Simulation summary

When the band of the Si-O stretch of OH bonded to Si (mixed with the bend of OH bonded to Si; motion of the slab's own bonds; the higher in wavenumber of 2 such; 5 modes per cell) at the reacting site after the step O-MoOCl3* + H → O-MoOCl2* + HCl (earlier: MoOCl4 binds at O-H and loses Cl as HCl) on alpha-cristobalite SiO2 (101) surface carrying 4.9 × 10¹⁴ single silanols/cm² (simulation cell of 1.6 nm²) is calculated with DFT-PBEsol (remark: not checked against measurements; the product may have lower forms), the infrared intensity per cell for polarization perpendicular to the surface is 9.5 km/mol.